With RPBE ΔSCF on r2SCAN+rVV10 geometries, we obtain for a C atom (in CO; bonded to O, and to Ir of the surface) of reacted CoCp(CO)2 (split into C6H5CoO (on Ir) and CO (on Ir)) on O-covered Ir(111) (0.25 ML, fcc sites, 2×2) (at a coverage of 0.98/nm²) (remark: not checked against measurements; other products may be lower) a core-level C 1s binding-energy shift (relative to C bonded to O and Co in gaseous CoCp(CO)2, after adding the adsorbate-free surface's work function) of -1.08 eV. With r2SCAN ΔSCF on r2SCAN+rVV10 geometries, we obtain for an O atom (in C8H21HfN2O2; bonded to C and Hf) of the adsorbed product of the step O-Hf(NEtMe)3* + glycol → O-Hf(NEtMe)2(OCH2CH2OH)* + HNEtMe (earlier: Hf(NEtMe)4 binds at O-H and loses NEtMe as HNEtMe) on α-cristobalite SiO2(101) surface with 4.9 single silanol groups per nm² (at a coverage of 0.61/nm²) (remark: not checked against measurements; the product may have lower forms) a core-level O 1s binding-energy shift (relative to O bonded to H and C in gaseous glycol, the mean over its unlike such atoms) of -1.94 eV, an initial-state part of the O 1s shift (relative to O bonded to H and C in gaseous glycol, the mean over its unlike such atoms) of 0.11 eV and a final-state (screening) part of the O 1s shift (relative to O bonded to H and C in gaseous glycol, the mean over its unlike such atoms) of -2.05 eV. With r²SCAN, we obtain for an O atom (bonded to 2 In and 1 Ga; 3.24 Å from the defect) at an O vacancy holding one H (charge -1; as H on metal; the missing O was bonded to 2 In and 1 Zn; nearest metals In at 2.1 Å, In at 2.1 Å, Zn at 2.2 Å, Zn at 2.7 Å and Zn at 3.6 Å) in a-InGaZnO4 (low density, 4.75 g/cc) (remark: such values missed their lab check; a learned potential made the glass; metals trap two of the electrons, and in HSE06 such forms are almost never as stable as charge +1) a quadrupole coupling C_Q of ¹⁷O of 5.95 MHz and a field-gradient asymmetry η of 0.47. With HSE06, we obtain for an N vacancy near the interface of Al0.5Ga0.5N strained in-plane to the GaN(0001) lattice (1.0 Å deep in Al0.5Ga0.5N, from interface 1 (Ga-polar (0001) GaN against Al0.5Ga0.5N), coordinated by 1 Al and 3 Ga) (remark: one site in one model; this method missed its lab check) a transition level above valence band of GaN (+3/+1) of 0.47 eV, a transition level below conduction band of GaN (+3/+1) of 2.74 eV, a transition level above valence band of Al0.5Ga0.5N (+3/+1) of 0.80 eV, a transition level below conduction band of Al0.5Ga0.5N (+3/+1) of 3.35 eV, a transition level above valence band of GaN (+1/0) of 3.15 eV and a transition level below conduction band of GaN (+1/0) of 0.06 eV. Calculations on the reaction Si-O + H2 → Si-H + H-O of one molecule with one Si-O bond in organosilicate glass (SiCOH) with one methyl group to each Si (modelled as Si22C22O33H66) (at one 1.63 Å bond picked for a low transition state, with the attacked Si bonded to 3 O and 1 C, and the leaving O to 2 Si at an angle of 132° to the bond) with r2SCAN+rVV10 (remark: not checked against measurements; the glass is a bond-switching model) yield an energy of the molecule beside the bond before it reacts (relative to the free gas and the empty glass) of -0.10 eV. Calculations on cyclo[C(CH(CH3)2)CH(O)CHC(CH3)CHCH]* + O* → cyclo[C(CH(CH3)2)CH(O)CHC(CH2)CHCH]* + OH* on Ru(0001) with RPBE//rev-vdW-DF2 (remark: not checked against measurements) yield a reaction energy (each species adsorbed separately) of 0.13 eV. With RPBE//rev-vdW-DF2, we obtain for the dissociation of SiCl2N(C(CH3)(NCH(CH3)2))(CH(CH3)2)* into SiClN(C(CH3)(NCH(CH3)2))(CH(CH3)2)* and Cl* on Ni-terminated δ-Ni2Si(100) (b < a < c setting) (remark: not checked against measurements) a reaction energy (each species adsorbed separately) of -0.52 eV. Calculations on N on O's site next to interstitial H in alpha-Al2O3 (R-3c) (charge -1, spin 1/2, about C1 symmetry, nucleus: Al with 6 O at 1.88 to 1.97 Å and 1 H at 1.93 Å, 1.93 Å from the atom with the most spin) with PBEsol on HSE06 geometries (remark: this charge is never the stable one; the isotropic part lacks core polarization) yield an isotropic ²⁷Al hyperfine coupling a of -14.4 MHz and an axial ²⁷Al hyperfine coupling b (A∥ = a + 2b) of 3.56 MHz. Calculations on the gas-phase dipolar dissociation e⁻ + RhBr(CO)3 → RhBr(CO)2⁻ + CO⁺ + e⁻ with r2SCAN-D4//ωB97X-D3(BJ) (remark: not checked against measurements) yield a thermochemical threshold energy at 0 K of 12.88 eV. With rev-vdW-DF2, we obtain for the reaction SiH3OC(CH3)(CHC(CH3)(O))* → SiH2OC(CH3)(CHC(CH3)(O))* + H* on Pt(111) (remark: not checked against measurements; a lower, chelated state may have been missed) a reaction energy (each species adsorbed separately) of -1.91 eV. Calculations on the binding of C2H7NO to [Ga(H2O)6]³⁺ in water to give [Ga(C2H7NO)(H2O)4]³⁺ and 2 H2O (ligand, in any protonation state: ethanolamine) with r2SCAN-D4/SMD//B3LYP-D4 with no outer waters (remark: the same calculation in ωB97M-V/SMD missed its lab check; the method's mean absolute error on like measurements is 8.8 log units) yield a log10 of the binding constant at 25 °C of 9.4. With PBEsol ΔSCF on r2SCAN+rVV10 geometries, we obtain for a surface Hf atom (bonded to 6 O and H; 1.0 Å below the adsorbate-free surface's top heavy atom) beside reacted SiH4 (split into SiH3 (on Hf and O) and H (on Hf)) on clean (001) face of HfO2 in the monoclinic phase (at a coverage of 0.95/nm²) (remark: its lab check passed, but had no case like this; the surface is metastable, as it has a lower form; other products may be lower; less sure for a transition metal in a compound) a core-level Hf 4f7/2 binding-energy shift (relative to the substrate's own line) of -0.20 eV. Calculations on the third transition state in the aqueous cleavage of the Si-N bond of Si(OH)3-N(SiH3)2 (a cluster model of silicon nitride) by NH2OH (by its O) (3 further explicit waters, etchant at 1 mol/L, associative path; at this point: Si-N breaks) with ωB97M-V/SMD//B3LYP-D4 yield a Si-N Wiberg bond order (bond to the leaving group) of 0.23, an intrinsic atomic orbital charge on the central Si of 1.87 e and an intrinsic atomic orbital charge on the leaving N of -1.13 e. In the lab, WSi2 (I4/mmm) shows a work function of 4.7 eV (approximate mid-value of reported values). With optB88-vdW//rev-vdW-DF2, we obtain for a (110) slab of WSi2 (No. 139) (axes: 3.2 × 3.2 × 7.9 Å) (remark: not checked against measurements) a work function of 4.54 eV. Calculations on the reaction Si-O + HF → Si-F + H-O of one molecule with one Si-O bond in porous OSG (SiCOH) with CH3/Si = 2/3 (Si27C18O45H54 cell) (a single typical 1.62 Å bond between the attacked Si (bound to 3 O, 1 C) and the leaving O (bound to 2 Si, bond angle 139°)) with PBE0-D3(BJ) on r2SCAN+rVV10 geometries (remark: the glass is a bond-switching model) yield a theoretical gap of the cell at Γ (before the molecule comes) of 7.77 eV, a theoretical gap of the cell at Γ (with the molecule beside it, before it reacts) of 7.71 eV and a theoretical gap of the cell at Γ (in the product) of 7.64 eV. With PBEsol ΔSCF on r2SCAN+rVV10 geometries, we obtain for an O atom (bonded to S, and to Ru of the surface) of intact adsorbed SOCl2 on bare (110) face of RuAl (at a coverage of 1.00/nm²) (remark: its lab check passed, but had no case like this; partly dissociated, with a bond stretched by over 18%; at best metastable, as a reacted form is lower) a core-level O 1s binding energy (from the Fermi level, calibrated to one measured line) of 531.04 eV. Calculations on an O atom (neighbours Zn at 1.97 Å (which has 4 O), Zn at 2.01 Å (3 O), Zn at 2.03 Å (4 O), In at 2.17 Å (6 O); 3.1 Å from the defect) at an O vacancy (charge 0; the missing O was bonded to 1 Ga and 2 Zn; nearest metals Ga at 1.5 Å, Zn at 1.6 Å, Zn at 2.0 Å, Zn at 3.5 Å and Zn at 3.6 Å) in amorphous oxide with a metal composition of In:Ga:Zn = 1:1:2 with r²SCAN (remark: not checked against measurements; a learned potential made the glass; with the core hole its sign may differ) yield an initial-state O 1s binding-energy shift (relative to its element's mean in the defect-free film) of 0.10 eV and an initial-state O 1s binding-energy shift (relative to the same atom without the defect) of 0.22 eV. With PBEsol, we obtain for diffusion of the Ti vacancy along the coincidence interface of C54 TiSi2(001) with Ru(0001) (matched at 1:3 surface cells, rotated by 29.9°, Ru strained by 2% and 1.4%, with a the shortest axis and c the longest) (remark: the same calculation in r2SCAN missed its lab check; an idealized interface) a migration barrier (along [110]) of 2.42 eV, a migration barrier (in the plane, perpendicular to [110]) of 2.55 eV, a migration barrier in the easiest direction minus the bulk's of -1.42 eV and a migration barrier in the easiest direction minus the bulk's, plus the segregation energy of -2.52 eV. With PBEsol, we obtain for atomic N_ads on the (110) face of Mo (No. 229) (N adsorbed at the step of unreconstructed vicinal (5 4 -1), binding to 2 Mo on the terrace and 1 at the foot of the step, 11.5 Å wide terraces, one N every 8.1 Å along the [1-11] step direction) (remark: not checked against measurements; on a coarse k-mesh; may be a saddle) an energy above its best site at the step of 0.27 eV. Calculations on e + AuCl → Au+ + Cl- + e (ion-pair production, gas phase) with PBE0-D3(BJ)//ωB97X-D3(BJ) (remark: not checked against measurements) yield a thermochemical threshold energy at 0 K of 8.67 eV. With HSE06, we obtain for interstitial H near the interface of nitrided SiO2 on 4H-SiC(11-20) (within amorphous SiO2, 5.5 Å off interface 1, attached to 1 O in charge state q = +1, to 1 Si in charge state q = -1) (remark: one site in one model; a metastable level; its depth differs with its charge; this method missed its lab check; includes rebonding) a mass-weighted displacement ΔQ between the charge states (+1/0) of 3.5 amu^½ Å. Calculations on a zirconium vacancy defect in monoclinic ZrO2 (overall spin moment 0 μB when the defect charge is -2, 1 μB when it is -3, metastable arrangement when it is -2) with r²SCAN (remark: one charge is never the lowest (negative U); one vibration describes it poorly; the host also self-traps holes; from an extrapolated curve; such barriers missed their lab check, and real ones can be far lower) yield a classical capture barrier from the configuration-coordinate curves (hole capture at charge -3) of 0.37 eV and a Marcus capture barrier (hole capture at charge -3) of 0.47 eV. With r2SCAN + Landauer transport, we obtain for the Σ9 (111)/(-1-15)[1-10] asymmetric tilt grain boundary in CsCl-type IrAl (remark: this method missed its lab check on pure metals' clean boundaries; may not be converged) a specific resistance of 12.7 fΩ m², a mean electron reflection probability (incident from the (111) grain) of 79.7 %, a mean electron reflection probability (incident from the (-1-15) grain) of 80.1 % and a Landauer conductance per area of 0.06287 ×10¹⁵ S/m². Calculations on an isolated pair of neutral Al and Ge atoms (lowest electronic state found, spin-unrestricted) with scalar-relativistic r2SCAN yield a net number of unpaired spins (1.8 Å apart) of 1, a net number of unpaired spins (2 Å apart) of 3 and a net number of unpaired spins (2.2 Å apart) of 3. Calculations on a Ga atom (bonded to 4 O; 3.54 Å from the defect) at interstitial H (charge -1; as a hydroxyl; nearest metals Ga at 2.4 Å, Zn at 2.6 Å, In at 3.0 Å, Ga at 3.1 Å and Zn at 3.3 Å) in amorphous oxide with a metal composition of In:Ga:Zn = 1:3:2 with r²SCAN (remark: such values missed their lab check; a learned potential made the glass; metals trap two of the electrons, and in HSE06 such forms are almost never as stable as charge +1; includes a lasting rearrangement of the glass) yield a quadrupole coupling C_Q of ⁷¹Ga of 12.5 MHz and a field-gradient asymmetry η of 0.23. Calculations on the Mo vacancy on Si-terminated A15 Mo3Si(111) (ideal cut, lowest-energy termination) with PBEsol (remark: not checked against measurements; this ideal face wouldn't be stable in equilibrium) yield an effective formation energy (against the bulk, stoichiometric crystal at 300 °C) of 0.31 eV. With PBEsol, we obtain for Al3Sc (Pm-3m) (L12 structure, in shear on (111) along [11-2], other stresses relaxed) (remark: the same calculation in r2SCAN missed its lab check) an ideal shear strength (first peak of the true stress) of 6.72 GPa. Calculations on bis(cyclopentadienyl)dihydridomolybdenum adsorbed on amorphous Si3N4 with surface densities of 4.3 NH2 and 4.3 NH per nm² (1.16 nm² periodic slab, gas held at 10 Pa) with transition-state theory on rev-vdW-DF2//r2SCAN+rVV10 (remark: not checked against measurements; one patch of a glass that a learned potential made; the slab has a lower form) yield a log10 of the equilibrium fractional coverage by the intact molecule, ignoring reactions (250 °C) of -6.8. With HSE06, we obtain for oxygen-site nitrogen in zircon-type ZrSiO4 (minimum-energy configuration at every charge state) (remark: not checked against measurements) a relaxation volume (charge -1, Fermi level at the valence band top) of 3.4 Å³, a relaxation volume (charge -1, Fermi level at the conduction band bottom) of -1.0 Å³, a slope of the formation energy with tensile biaxial strain in the (001) plane (charge -1, Fermi level at the valence band top) of -46 meV/%, a slope of the formation energy with tensile strain under uniaxial stress along [100] (charge -1, Fermi level at the valence band top, minimum over orientations) of -23 meV/% and a slope of the formation energy with tensile strain under uniaxial stress along [100] (charge -1, Fermi level at the valence band top, maximum over orientations) of -21 meV/%. With r2SCAN+rVV10, we obtain for Ca and Zr co-doped wurtzite GaN (4.17% and 4.17% of cation sites, respectively) (fully relaxed, single Ga44Ca2Zr2N48 SQS) (remark: not checked against measurements) a lattice constant a of 3.220 Å and a lattice constant c of 5.204 Å. With optB88-vdW//rev-vdW-DF2, we obtain for CH2 adsorbed on Cu(111) (remark: the same calculation in rev-vdW-DF2 missed its lab check) a formation energy (against CH4(g) and H2(g)) of 1.85 eV. Calculations on gallium-site manganese in hexagonal GaN (charge -1, spin 5/2, about C3v symmetry, nucleus: Ga with 4 N at 1.90 to 1.96 Å, 3.19 Å from the atom with the most spin, mean of 6 alike) with r2SCAN on HSE06 geometries (remark: the isotropic part lacks core polarization; in a test radical the isotropic part was over 25% off the all-electron value) yield an isotropic ⁶⁹Ga hyperfine coupling a of 10.3 MHz and an axial ⁶⁹Ga hyperfine coupling b (A∥ = a + 2b) of 0.53 MHz.